Simulation summary

| Crystal | Space group | Functional | Average DOS within approximately ±0.4 eV of the Fermi level [states/eV per atom] |
|---|---|---|---|
| Ti2Ni | I4/mmm, No. 139 | HSE06 | 0.555 |